First-principles data

HSE gives Mg<sub>3</sub>Pd<sub>6</sub>Ag<sub>2</sub>Au [No. 12] (+1.6% equibiaxial strain in (001)) a theoretical band gap of 0.00 eV.